First-principles data

orthorhombic PdTe₂ (palladium ditelluride) in #62, Se_Te (site 2 of 2), 1 in every 16 substituted by rev-vdW-DF2 (remark: doubtful: it includes the strain energy of another functional's geometry) -> energy of substitution 0.1 eV
Ru3Co5Si8 in R3, Ga substituting for Co (next to 7 Si), 1 in 10 by PBEsol -> energy of substitution 1.9 eV
trigonal TiCo₆Si₆ in #162, Ga_Si (site 1 of 3), 1 in every 18 substituted by HSE06 (remark: doubtful) -> energy of substitution 1.1 eV
hexagonal Cr₄AuGeC₂ in #187, Sb_Cr (site 2 of 2), 1 in every 16 substituted by r2SCAN (remark: doubtful: the cells may be in different spin or electronic states, so their differences needn't come from the stated change) -> energy of substitution -1.3 eV